DFT results

| Formula | Functional | Size of the transition state's single imaginary frequency [cm⁻¹] | Length of the breaking C-H bond in the transition state [Å] | Length of the breaking Si-Cl bond in the transition state [Å] | Cl-H separation at the saddle point for the nascent bond [Å] |
|---|---|---|---|---|---|
| gas-phase reaction SiCl(CH3)3 → Si(CH2)(CH3)2 + HCl | PBE0-D3(BJ) | 625 | 1.577 | 3.135 | 1.497 |